{"compound": "bare a-Al2O3", "system": "etch step *OH + *OH → *O + H2O(g) (H2O forming from OH and a neighbouring OH; once the site has reacted with 2 HCl), O centre, initial bonds to H/Al/Al/Al of 0.97/1.85/1.88/2.40 Å, 0.97 Å bond ruptured, surface supercell of 1.11 nm²", "method": "rev-vdW-DF2//r2SCAN+rVV10", "remark": "not checked against measurements; a higher saddle may lie on the way; includes a rearrangement after desorption; one patch of a glass that a learned potential made; the initial surface may have a lower form", "overall barrier (largest rise from any state to a later one, desorption included) [eV]": 2.03}
{"compound": "InF3(01-12)", "system": "ligand transfer F* + SiCl4 → Cl* + SiFCl3, which hands Cl to a top In atom (originally bonded to 6 F; already with 1 Cl in place of as many F), 1.17 nm² cell", "method": "ωB97M-V//r2SCAN+rVV10", "remark": "r2SCAN+rVV10 missed its lab check on barriers; a lower path may exist; other bonds change too; the product has a lower form", "overall barrier (largest rise from any state to a later one, desorption included) [eV]": 0.91}